At the RPBE//r2SCAN+rVV10 level, the reaction O(g) → O(surface) on initially bare 4H-SiC(11-20) slab + 7.5 O nm⁻² (surface area of 1.07 nm² per cell) (remark: r2SCAN+rVV10 missed its lab check on metals; a rebuilt layer, which a real surface needn't reach) shows an average ΔE of reaction over the coverage range from zero to the present coverage of -6.75 eV.